Calculated properties

- bare α-Al2O3(0001), surface Al atom (bonded to 3 O, and to C of the adsorbate; 0.3 Å above the adsorbate-free surface's top heavy atom) beside intact adsorbed thiophene, coverage 0.73 per nm²: r2SCAN ΔSCF on r2SCAN+rVV10 geometries (remark: its lab check passed, but had no case like this) binding energy offset of the aluminum 2p3/2 photoemission peak from the substrate's own peak -0.18 eV, ΔBE_initial(Al 2p3/2) vs. substrate peak -0.36 eV, relaxation contribution to the Al 2p3/2 chemical shift with respect to the substrate peak 0.18 eV